tetragonal AlInSb2 (P-4m2), (001) in-plane biaxial strain of +1% by GGA-PBEsol -> strain energy 1.168 meV per atom, average of the two in-plane principal stresses (tension taken as positive) 0.668 GPa
rhombohedral AlGaSb2 (R3m), (0001) in-plane biaxial strain of +2.4% by PET-MAD-S 1.6 (machine-learned potential) -> strain energy 11.10 meV per atom, average of the two in-plane principal stresses (tension taken as positive) 2.468 GPa
antifluorite Mg2Si, [001] axis strained uniaxially by +1.2% by GGA-PBEsol -> strain energy 1.029 meV per atom, applied uniaxial stress (σ > 0 for tension) 1.312 GPa
rhombohedral Al3In2P4Sb (R3m), (11-20) in-plane biaxial strain of +2% by LDA -> strain energy 8.276 meV per atom, average of the two in-plane principal stresses (tension taken as positive) 2.805 GPa
orthorhombic SiSn (Pmma), (001) in-plane biaxial strain of +3.6% by OFR2 -> strain energy 21.41 meV per atom, average of the two in-plane principal stresses (tension taken as positive) 3.445 GPa
spinel Ni2GeO4, (001) in-plane biaxial strain of +1% by rigid-ion Morse (force field) -> strain energy 1.701 meV per atom, average of the two in-plane principal stresses (tension taken as positive) 2.643 GPa
cubic BeTe (F-43m), (111) biaxial strain, ε∥ = +1.5%, ε⊥ = 0 by TM -> strain energy 4.693 meV per atom, average of the two in-plane principal stresses (tension taken as positive) 2.217 GPa
rhombohedral GaIn4P3Sb2 (R3m), (11-20) in-plane biaxial strain of +1.6% by r²SCAN -> strain energy 4.812 meV per atom, average of the two in-plane principal stresses (tension taken as positive) 1.732 GPa
trigonal WMoNaCs3O8 (P3m1), (0001) in-plane biaxial strain of -0.5% by r²SCAN -> strain energy 0.215 meV per atom, average of the two in-plane principal stresses (tension taken as positive) -0.334 GPa
cubic ZrBaO3 (Pm-3m), sheared by +3% between the [110] and [001] axes by rigid-ion Morse (force field) -> strain energy 3.438 meV per atom, shear stress τ 2.486 GPa
Ca3SnSe4 (P4/mmm), -2.4% biaxial strain in the (001) plane, other dimensions held by GGA-PBEsol -> strain energy 14.45 meV per atom, average of the two in-plane principal stresses (tension taken as positive) -4.019 GPa
trigonal Cd2MgS3 (P3m1), (0001) in-plane biaxial strain of -3% by LDA -> strain energy 13.30 meV per atom, average of the two in-plane principal stresses (tension taken as positive) -3.087 GPa
ScGaN2 (R-3m), +0.8% uniaxial strain along [11-20] by SCAN+rVV10 -> strain energy 0.300 meV per atom, applied uniaxial stress (σ > 0 for tension) 1.795 GPa
BeZn3Te4 (P-4m2), +1.2% biaxial strain in the (100) plane by GGA-PBEsol -> strain energy 2.457 meV per atom, average of the two in-plane principal stresses (tension taken as positive) 1.231 GPa
rhombohedral InLuSe2 (R3m), (0001) in-plane biaxial strain of +1% by r²SCAN -> strain energy 1.380 meV per atom, average of the two in-plane principal stresses (tension taken as positive) 0.803 GPa
wurtzite BeO (P6_3mc), [0001] axis strained uniaxially by -1.5% by PET-OMAD-S (machine-learned potential) -> strain energy 2.202 meV per atom, applied uniaxial stress (σ > 0 for tension) -6.777 GPa
tetragonal AgLi2NaI4 (I-42m), [110] axis strained uniaxially by -4.5% by r²SCAN -> strain energy 2.716 meV per atom, applied uniaxial stress (σ > 0 for tension) -0.554 GPa
rhombohedral Al4C3, sheared by +5.4% between the [0001] and [11-20] axes by rVV10 -> strain energy 11.20 meV per atom, shear stress τ 5.637 GPa
monoclinic AuAgSr2O4 (C2/m), (100) in-plane biaxial strain of +1% by GGA-PBEsol -> strain energy 1.247 meV per atom, average of the two in-plane principal stresses (tension taken as positive) 1.304 GPa
Cd4SeTe3 (Pm), -1.5% biaxial strain in the (001) plane by r²SCAN -> strain energy 2.971 meV per atom, average of the two in-plane principal stresses (tension taken as positive) -0.944 GPa
β-Sn (I41/amd), +1.6% biaxial strain in the (100) plane, other dimensions held by MACE-MPA-0 (machine-learned potential) -> strain energy 4.349 meV per atom, average of the two in-plane principal stresses (tension taken as positive) 1.470 GPa
CaCuTeF (P4/nmm), +1.5% biaxial strain in the (001) plane, other dimensions held by vdW-DF3-opt2 -> strain energy 3.058 meV per atom, average of the two in-plane principal stresses (tension taken as positive) 2.127 GPa
rhombohedral Al4PAsSb2 (R3m), sheared by +1.2% between the [1-100] and [11-20] axes by GGA-PBEsol -> strain energy 0.420 meV per atom, shear stress τ 0.445 GPa
monoclinic NbAlO4 (C2/m), [010] axis strained uniaxially by +3% by GGA-PBEsol -> strain energy 8.640 meV per atom, applied uniaxial stress (σ > 0 for tension) 7.754 GPa